Simulation summary

a-Si3N4 (F: 4.3 nm⁻², NH: 4.3 nm⁻²), inhibitor layer of (dimethylamino)trimethylsilane (bound by SiMe3(NMe2) → SiC3H9* + C2H6N*, opening a bond of the surface), 1.16 nm² supercell by optB88-vdW//r2SCAN+rVV10 (remark: r2SCAN+rVV10 missed its lab check on layers' densities and losses; another form might fill its gaps; one patch of a glass that a learned potential made; the slab has a lower form; this layer may not form) -> number of molecules per unit area at saturation (until sites run out or further molecules gain over 0.6 eV less than the first) 0.9 molecules per nm²
amorphous HfO2 surface with an OH density of 6.7 nm⁻², inhibitor layer of (dimethylamino)trimethylsilane (bound by SiMe3(NMe2) + H* → SiC3H9* + C2H7N), 1.19 nm² supercell by optB88-vdW//r2SCAN+rVV10 (remark: r2SCAN+rVV10 missed its lab check on layers' densities and losses; one patch of a glass that a learned potential made; sensitive to the site) -> number of molecules per unit area at saturation (until sites run out or further molecules gain over 0.5 eV less than the first) 3.3 molecules per nm²
clean (100)-oriented TiN surface, inhibitor layer of methanethiol (bound by MeSH → CH3S* + ½ H2), 1.78 nm² supercell by RPBE//r2SCAN+rVV10 (remark: r2SCAN+rVV10 missed its lab check on layers' densities and losses; its electronic state is in doubt) -> number of molecules per unit area at saturation (until sites run out or further molecules gain over 0.9 eV less than the first) 5.6 molecules per nm²
amorphous SiO2 surface with an OH density of 4.1 nm⁻², inhibitor layer of tris(dimethylamino)(methyl)silane (bound by SiMe(NMe2)3 + H* → SiC5H15N2* + C2H7N), 1.45 nm² supercell by optB88-vdW//r2SCAN+rVV10 (remark: r2SCAN+rVV10 missed its lab check on layers' densities and losses; one patch of a glass that a learned potential made; the slab has a lower form) -> number of molecules per unit area at saturation (until sites run out or further molecules gain over 0.7 eV less than the first) 1.4 molecules per nm²
clean Mo(110), inhibitor layer of trimethylamine (bound by NMe3 → C3H8N* + ½ H2), 1.54 nm² supercell by r2SCAN+rVV10 (remark: this method missed its lab check on layers' densities and losses; its electronic state is in doubt) -> number of molecules per unit area at saturation (until sites run out or further molecules gain over 1.1 eV less than the first) 3.3 molecules per nm²
amorphous Al2O3 surface with an OH density of 7.2 nm⁻², inhibitor layer of (diethylamino)trimethylsilane (bound by SiMe3(NEt2) + H* → SiC3H9* + C4H11N), 1.11 nm² supercell by HSE06-D3(BJ)//r2SCAN+rVV10 (remark: r2SCAN+rVV10 missed its lab check on layers' densities and losses; one patch of a glass that a learned potential made; the slab has a lower form; this layer may not form) -> number of molecules per unit area at saturation (until sites run out or further molecules gain over 0.5 eV less than the first) 2.7 molecules per nm²
clean Cu(100), inhibitor layer of aniline (bound by aniline → C6H6N* + ½ H2), 1.01 nm² supercell by r2SCAN+rVV10 (remark: this method missed its lab check on layers' densities and losses) -> number of molecules per unit area at saturation (until sites run out or further molecules gain over 0.6 eV less than the first) 3.9 molecules per nm²
H/Si(100)-(2×1) at one H per dimer atom, inhibitor layer of 3-hexyne (bound by hexyne + H* → C6H11*), 1.18 nm² supercell by optB88-vdW//r2SCAN+rVV10 (remark: r2SCAN+rVV10 missed its lab check on layers' densities and losses; this layer may not form) -> number of molecules per unit area at saturation (until sites run out or further molecules gain over 0.5 eV less than the first) 3.4 molecules per nm²
amorphous Ta2O5 surface with an OH density of 4.7 nm⁻², inhibitor layer of pyridine (bound by pyridine → pyridine*), 1.27 nm² supercell by optB88-vdW//r2SCAN+rVV10 (remark: r2SCAN+rVV10 missed its lab check on layers' densities and losses; one more molecule would fit; one patch of a glass that a learned potential made; the slab has a lower form) -> number of molecules per unit area at saturation (until sites run out or further molecules gain over 0.5 eV less than the first) 1.6 molecules per nm²
clean Ru(0001), inhibitor layer of butyltrihydroxysilane (bound by Si(nBu)(OH)3 → SiC4H11O3* + ½ H2), 1.57 nm² supercell by rev-vdW-DF2//r2SCAN+rVV10 (remark: r2SCAN+rVV10 missed its lab check on layers' densities and losses) -> number of molecules per unit area at saturation (until sites run out or further molecules gain over 1.3 eV less than the first) 5.1 molecules per nm²
clean W(110), inhibitor layer of butylphosphonic acid (bound by BuPO3H2 → PC4H10O3* + ½ H2), 1.48 nm² supercell by r2SCAN+rVV10 (remark: this method missed its lab check on layers' densities and losses; its electronic state is in doubt) -> number of molecules per unit area at saturation (until sites run out or further molecules gain over 2.0 eV less than the first) 5.4 molecules per nm²
clean (100)-oriented TiC surface, inhibitor layer of butanethiol (bound by BuSH → C4H9S* + H*), 1.21 nm² supercell by r2SCAN+rVV10 (remark: this method missed its lab check on layers' densities and losses) -> number of molecules per unit area at saturation (until sites run out or further molecules gain over 0.5 eV less than the first) 2.5 molecules per nm²